Computed values

Formula; Symmetry; System; Method; Remark; Result
alpha-cobalt; -; substitutional Mo; RPBE; -; "local magnetic moment on the solute atom -0.6 Bohr magnetons; defect-induced magnetic moment change ΔM -4.8 Bohr magnetons"
a-TiO2 slab with 4.1 surface OH per nm²; -; "reaction HfCl4 → HfCl4* (between the inhibitors) at a full inhibitor layer of trimethoxy(propyl)silane (bound by Si(nPr)(OMe)3 + H* → SiC5H13O2* + CH4O; 2.0 per nm²), 1.46 nm² cell, gas at 10 Pa"; transition-state theory on optB88-vdW//r2SCAN+rVV10; "not checked against measurements; from a constrained structure, not a true saddle; one patch of a glass that a learned potential made; the product can fall back, so it assumes a further step that takes 1 s; the top may be a constrained point on the way into the layer; with estimated vibrations"; "lg(r_net / s⁻¹) per site, competing pathways excluded, T = 150 °C 2.7; lg(r_net / s⁻¹) per site, competing pathways excluded, T = 250 °C 2.8; lg(r_net / s⁻¹) per site, competing pathways excluded, T = 350 °C 0.1"
Cl* + NH3* → HCl* + NH2* on Si-terminated TaSi2(10-12); -; -; rev-vdW-DF2; -; "r(N···H) of the scissile bond in the transition structure 1.76 Å; length of the forming H-Cl bond in the transition state 1.36 Å; TS imaginary mode frequency with a frozen slab (absolute value) 124 cm-1; net Bader charge on the adsorbate in the activated complex -0.76 e; ZPE correction to the forward barrier -0.17 eV"
c-indium(III) oxide; -; Na-for-In substitution, on the 24d site with 6 O neighbours at a mean 2.19 Å; DD-RSH-CAM; -; "no-phonon line energy for hole trapping by the defect in charge state 0 2.25 eV; d_FC (hole capture, initial charge state 0) 1.71 eV; mean phonon energy of the q → q + 1 hole-capture transition with q = 0 80 meV; lower bound on the HR factor for hole capture at charge 0 21.3; classical energy barrier for hole capture by multiphonon emission at charge 0 0.04 eV"
AlBrI3 on Al-terminated Al3Ta(110); -; -; r2SCAN+rVV10//rev-vdW-DF2; "the same calculation in rev-vdW-DF2 missed its lab check; a bond is so stretched that an adsorbate may be little more than its pieces; some starts fell apart, so it may be short-lived"; formation energy relative to Al(s), HBr(g), HI(g) and H2(g) -6.63 eV
Al(CH3)2Cl_ad → Al(CH3)2_ad + Cl_ad on Al-terminated γ-TiAl (110); -; -; rev-vdW-DF2; "this method missed its lab check; the top lies below the separated reactants or products"; "barrier height from the adsorbed reactant to the transition state 0.20 eV; transition-state energy referenced to the vapor-phase reactant -1.11 eV"
N on O's site in amorphous In-Ga-Zn oxide (In:Ga:Zn = 2:1:2); -; charge +1, as N bonded to an O, with O bonded to Ga at 1.84 Å, Zn at 2.03 Å, and N bonded to Zn at 1.89 Å, In at 2.23 Å, In at 2.23 Å; r2SCAN; a learned potential made the glass; "d_O-N 1.527 Å; highest local vibrational mode frequency of the defect (harmonic, frozen host) 771 cm-1; net Bader charge of that oxygen atom -0.91 e; net Bader charge of that nitrogen atom -0.86 e"
AlCl3 adsorbed on zinc-blende ZnS(110), with one H2S for each top Zn, a third of them split into SH and H; -; coverage 0.82 per nm², intact; HSE06-D3//r2SCAN+rVV10; not checked against measurements; E_ads (vs. ½ Al2Cl6) -1.06 eV
*NH3 → *NH2 + *H on Mo(321) predosed with carbon to 9.0 atoms nm⁻²; -; 1.11 nm² cell; harmonic transition-state theory on r2SCAN+rVV10//rev-vdW-DF2; "the same calculation in rev-vdW-DF2 missed its lab check on clean surfaces' barriers; the surface itself rearranges; the layer rearranges into a higher form than its reference, and a lower one may exist; the search may have missed a lower arrangement of the layer; may include a further rebuilding of the surface"; base-10 logarithm of the per-site reverse rate constant in s⁻¹ at 300 °C and unit coverages -1.5
second transition state in the aqueous cleavage of the Zr-N bond of Zr(OH)3-NH2 (a cluster model of the oxidised surface of a nitride of Zr) by HF with H3O⁺; -; "3 further explicit waters, etchant at 1 mol/L, its parts already together, a path on which the metal first binds the new group; at this point: Zr-N breaks"; B3LYP-D4/C-PCM; -; "Zr–N distance to the leaving group 3.017 Å; magnitude of the imaginary frequency ν‡ 162 cm-1"
single interstitial Mo atom in a-Ti37Al27C36; -; relaxed from the largest voids, mean over sites; PBEsol on r2SCAN geometries; "not checked against measurements; a learned potential made the glass"; formation energy in the Mo-rich limit (bulk Mo reference) 0.09 eV
silicon (111) surface terminated with one OH group per outermost atom; -; band of the O-H stretch of OH bonded to Si (9 modes per cell), 1.2 nm² cell; PBEsol; "not checked against measurements; an idealized termination"; IR band intensity per simulation cell (electric field along the surface normal) 130 km/mol
Zn-Si co-doped wurtzite AlN with 16.7% Zn and 16.7% Si on the cation sites; -; (0001) film at +1% biaxial strain, one quasi-random Al32Zn8Si8N48 cell; r2SCAN+rVV10; -; "(Z*_11 + Z*_22)/2 of Al, mean, with axis 3 along c 2.59 e; mean Z*_zz of Al (z ∥ c) 2.74 e; (Z*_11 + Z*_22)/2 of Zn, mean, with axis 3 along c 1.81 e; mean Z*_zz of Zn (z ∥ c) 1.93 e; (Z*_11 + Z*_22)/2 of Si, mean, with axis 3 along c 3.13 e; mean Z*_zz of Si (z ∥ c) 3.21 e"
O-site N dopant in amorphous InGaZnO (In/Ga/Zn = 2/1/3); -; mean over sites; HSE06 (relaxed in HSE06); "a learned potential made the glass; not checked against measurements, and a related check on crystals missed; the sites that gave a value needn't be typical"; "energy of the oxygen vacancy filling reaction with half a molecule of N2 (defect charge 0 unfilled and -1 filled, Fermi level at the conduction band minimum, negative if favoured) 0.81 eV; energy of the oxygen vacancy filling reaction with half a molecule of N2 (defect charge +2 unfilled and -1 filled, Fermi level at the conduction band minimum, negative if favoured) 0.99 eV"
amorphous Si3N4 with 4.3 NH2 and 4.3 NH per 100 Å² of surface; -; "reaction [C5H7O2]* + HfCp(NMe2)3 → NMe2* + [C5H7O2]Hf(C5H5)(NMe2)2 (HfCp(NMe2)3 = (cyclopentadienyl)tris(dimethylamido)hafnium) at a full inhibitor layer of acetylacetone (enol) (bound by Hacac + NH2* → C5H7O2* + NH3; 3.4 per nm²), 1.16 nm² cell, gas at 10 Pa"; transition-state theory on rev-vdW-DF2//r2SCAN+rVV10; "not checked against measurements; a structure isn't fully relaxed; from a constrained structure, not a true saddle; its edge-sharing tetrahedra may be unusually reactive; one patch of a glass that a learned potential made; other bonds change too; the final products' energy is unknown; the slab has a lower form; with estimated vibrations"; "lg(r_net / s⁻¹) per site, competing pathways excluded, T = 150 °C -61.6; lg(r_net / s⁻¹) per site, competing pathways excluded, T = 250 °C -50.6; lg(r_net / s⁻¹) per site, competing pathways excluded, T = 350 °C -43.2"
MgCp2 adsorbed on α-cristobalite SiO2(101) with 4.9 single silanols per nm²; -; coverage 0.61 per nm², intact; ωB97M-V//r2SCAN+rVV10; "the same calculation in r2SCAN+rVV10 missed its lab check; partly dissociated, with a bond stretched by over 18%"; adsorption energy, negative when adsorption is favourable -0.83 eV
Pca2₁ ZrO2 with 6.25% La on cation sites, compensated by vacancies on 1.56% of O sites; -; (111) film at -1% biaxial strain, one quasi-random Zr30La2O63 cell, single domain, axis 1 the long one and 3 along the polarization as counted from fluorite; LDA; not checked against measurements; "elastic stiffness C11 384 GPa; elastic stiffness C22 364 GPa; elastic stiffness C33 356 GPa; elastic stiffness C23 131 GPa; elastic stiffness C13 135 GPa; elastic stiffness C12 164 GPa"
H interstitial near where pseudomorphic Al0.25Ga0.75N meets the (0001) face of GaN; -; 5.2 Å into the Al0.25Ga0.75N from interface 2, the N face, (000-1), of GaN against Al0.25Ga0.75N, bonded to 1 Ga + 1 N at charge +1, bonded to 3 Ga at charge -1; r2SCAN; "one site in one model; shallow levels aren't counted"; "stable defect charge at E_F − E_V = 0, with E_V that of GaN 1 e; stable charge state at the CBM of GaN -1 e"
clean, distorted cubic TaN(100) surface; -; "surface Ta atom (bonded to 5 N, and to Si of the adsorbate; 0.5 Å below the adsorbate-free surface's top heavy atom; one of 2 alike) beside reacted Si2H6 (split into 2 × SiH3 (on Ta)), coverage 0.65 per nm²"; PBEsol ΔSCF on r2SCAN+rVV10 geometries; "its lab check passed, but had no case like this; the thin slab distorts; the surface is metastable, as it has a lower form; the slab is probably too thin, so it may be 0.4 eV off; other products may be lower"; Ta 4f7/2 relative binding energy (substrate line set to zero) -0.47 eV
Ga vacancy near the interface of Al2O3 on GaN(0001); -; 6.1 Å into the GaN from interface 1, the Ga face, (0001), of GaN against Al2O3, at a site bonded to 4 N; HSE06; "one site in one model; this method missed its lab check"; Fermi contact coupling of 14N at the atom carrying the most spin, charge state -1 19.4 MHz
InGaZnO4; P2/m; vacancy of O, with its cations ordered, on the O site with 3 In + 1 Zn neighbours at a mean 2.12 Å, net spin 0 μB at charge +2 and 1 μB at charge +1, in a metastable form at charge +2; HSE06 + one-dimensional multiphonon theory; "one charge is never the lowest (negative U); from an extrapolated curve; near or past the s-wave limit, so it only shows fast capture; such values missed their lab check badly, and real capture can be far faster"; "direct multiphonon electron capture cross-section at 300 K, charge state +2 6.5e-13 cm²; direct multiphonon electron capture cross-section at 150 K, charge state +2 3.9e-13 cm²; direct multiphonon electron capture cross-section at 450 K, charge state +2 7.2e-13 cm²; direct multiphonon electron capture coefficient at 300 K for the defect in charge state +2 1.5e-05 cm³/s; activation energy of the electron capture cross-section near 300 K, charge state +2 0.01 eV"
amorphous Al2O3 surface with OH at an areal density of 7.2 nm⁻²; -; In atom (bonded to 3 Cl, and to 3 O of the surface) of intact adsorbed InCl3, coverage 0.90 per nm²; PBEsol ΔSCF on r2SCAN+rVV10 geometries; "its lab check passed, but had no case like this; one small patch, and a learned potential made the glass; the surface is metastable, as it has a lower form; its calibration, in a metal, may not carry over; a bond of the surface opens"; In 3d5/2 core ionization energy (relative to the vacuum level of the surface with no adsorbate, calibrated using one experimental peak) 450.23 eV
gaseous GaMe2Cl; -; name: chlorodimethylgallium; ωB97M-V//ωB97X-D3(BJ); -; ionisation energy (vertical) 10.08 eV
Si-doped InP (F-43m, 6.1×10²⁰ cm⁻³, 3.12% of In sites substituted); -; periodic array of neutral dopants, at the undoped r2SCAN+rVV10 lattice, no spin-orbit coupling; HSE06 on r2SCAN geometries; this method missed its lab check; calculated dopant-induced band-gap change ΔE_g between host-derived band edges -0.098 eV
gaseous SiCl2(OtBu); -; name: (tert-butoxo)dichlorosilicon; B2GP-PLYP-D3(BJ)//ωB97X-D3(BJ); not checked against measurements; "ionisation energy (vertical) 8.27 eV; ionization energy (adiabatic) 6.88 eV; vertical electron affinity 1.22 eV; adiabatic electron affinity (EA_a) 2.35 eV; negative-ion vertical detachment energy 3.32 eV"
Ru(0001) slab with an ordered (2×2) overlayer of O adatoms in threefold hcp positions (¼ monolayer); -; "C atom (bonded to 2 H and 2 C; one of 2 alike) of intact adsorbed trimethyl(pyrrolidino)silane, coverage 0.99 per nm²"; PBEsol ΔSCF on r2SCAN+rVV10 geometries; not checked against measurements; core-level C 1s binding-energy shift (relative to C bonded to 2 H and 2 C in gaseous SiMe3(NC4H8), after adding the adsorbate-free surface's work function) -0.57 eV
amorphous phase of In-Ga-Zn-O with 1:1:2 cation stoichiometry; -; Ga atom (bonded to 4 O at 1.80 to 1.86 Å), defect-free, quenched sample 5; r2SCAN; "such values missed their lab check; a learned potential made the glass"; "⁷¹Ga quadrupolar coupling constant C_Q -13.1 MHz; asymmetry η_Q of the quadrupole coupling tensor 0.82"
dissociation of adsorbed HCl into adsorbed Cl and H on Ir(111) with 5.8 preadsorbed O atoms per nm²; -; 1.03 nm² cell; harmonic transition-state theory on RPBE//rev-vdW-DF2; any barrier to entering the layer is left out; base-10 logarithm of the reaction probability per incident gas molecule at 300 °C, if not blocked by the layer -4.7
SrPdTl2; Cmcm, no. 63; r2SCAN structure, axes a < c < b; PBEsol; -; average carrier speed at the Fermi level 6.45 ×10⁵ m/s
gas-phase dissociative ionization e⁻ + GeH2(iBu) → GeH2⁺ (as loosely held pieces) + iBu + 2 e⁻; -; -; B2GP-PLYP-D3(BJ)//ωB97X-D3(BJ); not checked against measurements; 0 K thermochemical limit for the reaction 10.84 eV
LuRuGe; Pnma; r2SCAN structure, axes b < a < c; LAK; -; ballistic conductance per unit area across the (111) plane 0.561 ×10¹⁵ S/m²
amorphous In-Ga-Zn oxide (In:Ga:Zn = 1:2:1); -; "Ga atom (neighbours O at 1.83, 1.87 and 1.91 Å; H at 1.53 Å; nearest metal Ga at 3.13 Å; 1.53 Å from the defect) at an O vacancy holding one H (charge -1; as H on metal; the missing O was bonded to 1 In, 2 Ga and 1 Zn; nearest metals Ga at 1.6 Å, In at 1.8 Å, Ga at 2.1 Å, Zn at 2.6 Å and Zn at 3.6 Å)"; r2SCAN ΔSCF; "not checked against measurements; a learned potential made the glass; metals trap two of the electrons, and in HSE06 such forms are almost never as stable as charge +1; without the cell's charged background, about 0.2 eV higher per unit of positive charge"; Ga 2p BE shift vs. mean Ga BE of the defect-free film -0.60 eV